Pb2ZrSe4 in Pbam
functional: r²SCAN+rVV10
magnetic moment: 0.00 μB per atom

SrNi2BiSb in P21/m
functional: r2SCAN
magnetic moment: 0.00 μB per atom

NaAu31S16 in R-3m
functional: B3LYP
magnetic moment: 0.00 μB per atom

NbBe8Sn7As16 in I-4
functional: r²SCANh
magnetic moment: 0.03 μB per atom